Calculated properties

Calculations on LaY2Al (Amm2, no. 38) with DFT (r2SCAN) yield an average Bader volume per La atom of 29.9 Å3, an average Bader volume per Y atom of 23.3 Å3 and an average Bader volume per Al atom of 37.5 Å3.